S at the coincidence interface of Ir(111) with N-terminated WC-type TaN(0001) (most stable site, one solute atom per 1.02 nm², matched at 16:13 surface cells, rotated by 13.9°, TaN strained by 2.7% and 2.7%) was studied in DFT (r2SCAN) (remark: an idealized interface, with no sites tried inside the TaN), where its shortest S-N distance from the solute equals 1.75 angstrom, its shortest S-Ir distance from the solute equals 2.31 angstrom, its QTAIM charge of the S solute equals 0.19 e and its Voronoi volume V$_{V}$ of solute S equals 17.0 Å³.